DFT results

Task: estimate the r²SCAN result for BiIr4Sb3Se4 [R3, #146].
Answer: volume 20.5 Å³/atom

Q: What does HSE06 give for C2Ga13 [R-3m, #166]?
A: The volume is 19.7 Å³/atom.

Task: estimate the r²SCAN result for Ba2O4V [I4/mmm, #139].
Answer: volume 15.2 Å³/atom

Task: estimate the GGA-PBEsol result for Au5Ba2Ga [I4mm, #107].
Answer: volume 26.0 Å³/atom

Task: estimate the r²SCAN result for MgRh4Zr3 [R-3m, #166].
Answer: volume 17.1 Å³/atom

Task: estimate the GGA-PBEsol result for Mg3S2Se [Cm, #8].
Answer: volume 23.7 Å³/atom

Q: What does r2SCAN+D3(BJ)+SOC give for BaSSr2Te2 [C2/c, #15]?
A: The volume is 35.7 Å³/atom.

Task: estimate the GGA-PBEsol result for TaTiNb5V5 [P2/m].
Answer: volume 15.6 Å³/atom

Task: estimate the PET-OMat-S (machine-learned potential) result for C4Ta2WZr [C2/m, #12].
Answer: volume 11.4 Å³/atom

Q: What does GGA-PBEsol give for Ru6Sc5Zr [Immm, #71]?
A: The volume is 16.0 Å³/atom.

Task: estimate the PET-OMat-S (machine-learned potential) result for Bi4Pt3Te2 [P31m, #157].
Answer: volume 27.6 Å³/atom

Q: What does EAM (force field) give for AuPd8 [C2/m, #12]?
A: The volume is 15.0 Å³/atom.

Task: estimate the EAM (force field) result for Al2CuNi2 [P3m1, #156].
Answer: volume 15.0 Å³/atom

Q: What does r2SCAN+D3(BJ) give for W2Mo3S6Se4 [Cm]?
A: The volume is 19.0 Å³/atom.

Task: estimate the SevenNet-l3i5 (machine-learned potential) result for CdF6MgRb2 [Fm-3m, #225].
Answer: volume 15.9 Å³/atom

Task: estimate the r2SCAN+rVV10 result for RbCsAu4As2 [F222].
Answer: volume 33.4 Å³/atom